Computed values

[r2SCAN] Ti3Te [Pm-3m, #221]: largest atomic moment = 0.46 μB, magnetisation = 0.00 T, size of the spin polarisation at Fermi level = 0.0 %, lead of parallel spins over the best other order = -4 meV per magnetic atom
[r2SCAN] ThMn2Ga3 [P6/mmm, #191]: largest atomic moment = 3.43 μB, magnetisation = 0.72 T, size of the spin polarisation at Fermi level = 51 %, lead of parallel spins over the best other order = 32.3 meV per magnetic atom
[r2SCAN] ScZr2NbGa2 [P-3m1, #164]: largest atomic moment = 0.46 μB, magnetisation = 0.00 T, size of the spin polarisation at Fermi level = 0.0 %, lead of parallel spins over the best other order = -28.6 meV per magnetic atom
[r2SCAN] Ti2Ag2Al [I4/mmm, #139]: largest atomic moment = 0.72 μB, magnetisation = 0.00 T, size of the spin polarisation at Fermi level = 0.0 %, lead of parallel spins over the best other order = -6 meV per magnetic atom
[r2SCAN] CsCo2S2 [I4/mmm, #139] (remark: the magnetic order is undecided): largest atomic moment = 2.22 μB, magnetisation = 0.00 T, size of the spin polarisation at Fermi level = 0.0 %, lead of parallel spins over the best other order = 0.0 meV per magnetic atom
[r2SCAN] V2Ni [I4/mcm]: largest atomic moment = 0.74 μB, magnetisation = 0.00 T, size of the spin polarisation at Fermi level = 0.0 %, lead of parallel spins over the best other order = -15 meV per magnetic atom
[r2SCAN+rVV10] chromium sesquisulfide (Cr2S3) [C2/m, #12]: largest atomic moment = 2.77 μB, magnetisation = 0.00 T, lead of parallel spins over the best other order = -25.3 meV per magnetic atom; vs experiment: Cr2S3 (hexagonal): ordered moment 2.1 μB (for Cr, neutron diffraction)
[r2SCAN] Mn2ZnH [I-4m2, #119]: largest atomic moment = 3.01 μB, magnetisation = 1.81 T, size of the spin polarisation at Fermi level = 24 %, lead of parallel spins over the best other order = 16 meV per magnetic atom